Simulation summary

Task: estimate the r2SCAN+U result for triclinic NaCa3MgFeSi4O14 (P1).
Answer: fully spin-polarised energy range at the top of the valence band 0.15 eV and opposite-spin conduction band edge above the CBM 1.74 eV

Q: What does hybrid DFT (HSE06) give for monoclinic Rb3SmTm2S6 (C2/m) (remark: 4f levels left out)?
A: The theoretical energy band gap is 3.20 eV.